{"compound": "Bi1 Ce2 Cs3 Te6", "space_group": "C2/m", "method": "r2SCAN+rVV10", "magnetization M [μB per atom]": 0.0}
{"compound": "Cu1 Ni2", "space_group": "Cmcm", "method": "r²SCAN", "magnetization M [μB per atom]": 0.4}
{"compound": "K2 Ni1 Se4 V1", "space_group": "Fddd", "method": "r2SCAN+rVV10", "magnetization M [μB per atom]": 0.0}
{"compound": "Se4 Ti2 V1", "space_group": "C2/m", "method": "r²SCAN", "magnetization M [μB per atom]": 0.0}
{"compound": "Ca8 Fe2 Mg5 O48 Si16", "space_group": "C2", "method": "r2SCAN+U", "magnetization M [μB per atom]": 0.0}
{"compound": "Sn2 Y3", "space_group": "P4/mbm", "method": "r²SCAN", "magnetization M [μB per atom]": 0.0}
{"compound": "ZnCoGe2O6", "space_group": "P-1", "method": "r2SCAN+U", "magnetization M [μB per atom]": 0.0}
{"compound": "Ag1 O8 P2 Pd2", "space_group": "Fddd", "method": "r²SCAN", "magnetization M [μB per atom]": 0.1}
{"compound": "Co2 Ni2 Pt7", "space_group": "P-1", "method": "r²SCAN", "magnetization M [μB per atom]": 0.8}
{"compound": "Mn1 S4 Sn1 Zn1", "space_group": "Imma", "method": "r²SCAN", "magnetization M [μB per atom]": 0.0}
{"compound": "Ac2 Ca1 O6 Rh1", "space_group": "P21/c", "method": "r²SCAN", "magnetization M [μB per atom]": 0.1}
{"compound": "NpNi2Ge2", "space_group": "I4/mmm", "method": "r²SCAN", "magnetization M [μB per atom]": 0.0}
{"compound": "Na2CaOsO6", "space_group": "P21/c", "method": "r²SCAN", "magnetization M [μB per atom]": 0.0}
{"compound": "Cr8 Ta1 Zr3", "space_group": "R3m", "method": "r²SCAN", "magnetization M [μB per atom]": 0.0}
{"compound": "NiMn5O4(BO3)2", "space_group": "Pmc21", "method": "r2SCAN+U", "magnetization M [μB per atom]": 0.0}
{"compound": "Ta2NbMn9", "space_group": "P1", "method": "r²SCAN", "magnetization M [μB per atom]": 0.4}
{"compound": "Am1 Bi3 Ce2", "space_group": "P-3m1", "method": "r2SCAN+rVV10", "magnetization M [μB per atom]": 1.4}
{"compound": "MnTi4N5", "space_group": "I4/m", "method": "r²SCAN", "magnetization M [μB per atom]": 0.0}
{"compound": "Mn1 Na1 S3 Yb1", "space_group": "P21/m", "method": "r²SCAN", "magnetization M [μB per atom]": 0.0}
{"compound": "Am1 O6 Sr2 U1", "space_group": "P21/c", "method": "r2SCAN+U", "magnetization M [μB per atom]": 0.7}
{"compound": "In6Ge2IrO8", "space_group": "Fm-3m", "method": "r²SCAN", "magnetization M [μB per atom]": 0.0}
{"compound": "Ce3 K4 Mn1 Se8", "space_group": "R-3m", "method": "r2SCAN+rVV10", "magnetization M [μB per atom]": 0.4}
{"compound": "Co2 Ge2 U1", "space_group": "C2/m", "method": "r²SCAN", "magnetization M [μB per atom]": 0.0}
{"compound": "Cu1 Ni3", "space_group": "P-6m2", "method": "r²SCAN", "magnetization M [μB per atom]": 0.5}